Computed values

Compound	Space group	System	Functional	Net moment [μB per atom]
Co3CuAl2	No. 99	(110) facet, 5.9 Å film	r2SCAN meta-GGA	0.78
LiCrSe2	No. 164	-	r2SCAN meta-GGA	0.75
RhCoPt2	No. 166	(11-20) facet, 6.7 Å film	DFT (PBEsol)	0.64
Fe3In	P63/mmc	(0001) surface, 8.4 Å film	r2SCAN meta-GGA	2.06
NiF3	No. 148	(11-20) facet, 9.6 Å film	HISS	0.25
hexagonal Pu2O3	-	-	HSE12s	2.00
Hf2Fe3Sn	No. 194	-	DFT (PBEsol)	0.67
CoCu8	I4/mmm	(001) surface, 7.1 Å film	HSE06 hybrid DFT	0.21